DFT results

When an As vacancy (VAs) in As1 Cd1 Ga1 S1 (R3m, #160) is calculated with r²SCAN with HSE06 band edges (remark: further charges may be stable), the zero-phonon line (ZPL) for hole capture at q = +2 is 0.72 eV, the reorganization energy for hole capture by the q = +2 defect is 0.79 eV, the avg. phonon energy (h⁺ capture at q = +2) is 14 meV, the Huang–Rhys factor (lower bound) for hole capture in the +2 charge state is 57.2 and the classical activation barrier to radiationless hole capture at a centre of charge +2 is 0.00 eV.
When Al on Si's site in CdSiSb2 (I-42d) (in the growth that favours it most) is calculated with r²SCAN+rVV10 with HSE06 band edges, the E_form (EF at midgap) is -0.26 eV.